Calculated properties

C on Si's site with added H near the interface of nitrided SiO2 on 4H-SiC(11-20), Δz = 0.9 Å into 4H-SiC from interface 1; r²SCAN (remark: one site in one model; the passivant doesn't stay bonded at the defect; the same calculation in HSE06 missed its lab check); trap energy E$_T$ − E$_V$ for the +1/0 transition, with E$_V$ of 4H-SiC: 1.76 eV; trap energy E$_T$ − E$_V$ for the 0/-1 transition, with E$_V$ of 4H-SiC: 1.92 eV
interstitial H atom close to the interface between Al$_2$O$_3$ and 4H-SiC(0001), 2.5 Å into the 4H-SiC from interface 2, the C face, (000-1), of 4H-SiC against Al2O3, bonded to 1 C + 1 Si at charge +1, bonded to 1 C at charge -1; r²SCAN (remark: one site in one model; a metastable level in HSE06; the same calculation in HSE06 missed its lab check); trap energy E$_T$ − E$_V$ for the +1/0 transition, with E$_V$ of 4H-SiC: 1.52 eV; trap energy E$_T$ − E$_V$ for the 0/-1 transition, with E$_V$ of 4H-SiC: 1.51 eV